First-principles data

We ran r²SCAN on orthorhombic YRuSb (Pnma) and found that its absorption cross section per particle volume (C_abs/V) for a small sphere immersed in water, 400 to 700 nm is 14 μm²/μm³ and its absorption cross section per particle volume (C_abs/V) for a small sphere immersed in water, 700 to 1350 nm is 5.5 μm²/μm³.
We ran r²SCAN on ThCr2Si2-type LaNi2As2 and found that its wavelength of the dip in reflectivity is 550 nm and its dip reflectance is 39 %.
When monoclinic Ba2Cu2NpS5 (C2/m) is calculated with r²SCAN, the size of the Cu NMR quadrupolar coupling CQ is 10.0 MHz and the maximum copper nuclear quadrupole resonance (NQR) frequency is 5.03 MHz.
We ran r²SCAN on ZrCo2Zn20 (Fd-3m) and found that its incompressibility is 116 GPa.
When monoclinic LaYCo2Sn2C (Cm) is calculated with r²SCAN, the elastic stiffness constant C44 is 37.2 GPa, the elastic stiffness constant C55 is 53.7 GPa, the elastic stiffness constant C66 is 38.1 GPa, the elastic stiffness constant C15 is -3.7 GPa, the elastic stiffness constant C25 is 13.2 GPa and the elastic stiffness constant C35 is 6.2 GPa.
We ran r²SCAN on orthorhombic Sc5As4S (Immm) and found that its Fermi-level density of states is 0.20 per eV per atom.
When monoclinic Na2Al2Sb3 (P21/c) is calculated with r²SCAN+rVV10, the electron effective mass m* is 0.37 mₑ.
When ZrRuZn2 (Pmmn) is calculated with r²SCAN, the absorption cross section per particle volume (C_abs/V) for a small sphere immersed in water, 400 to 700 nm is 11 μm²/μm³ and the absorption cross section per particle volume (C_abs/V) for a small sphere immersed in water, 700 to 1350 nm is 5.2 μm²/μm³.
We ran r²SCAN on orthorhombic La3Mn2Sn7 (Cmmm) and found that its net spin moment is 0.0 μB per atom.
When monoclinic RbC4O3SF9 (P21/c) is calculated with r²SCAN + spin-orbit coupling, the bandgap (r2SCAN, SOC included) is 6.31 eV.
We ran r²SCAN on B2 HfPt and found that its optical reflectivity R at 450 nm is 30 %, its optical reflectivity R at 550 nm is 64 %, its optical reflectivity R at 633 nm is 71 % and its optical reflectivity R at 650 nm is 72 %.
We ran r²SCAN on hexagonal BaAg2Al3 (P6/mmm) and found that its wavelength of the dip in reflectivity is 460 nm and its dip reflectance is 51 %.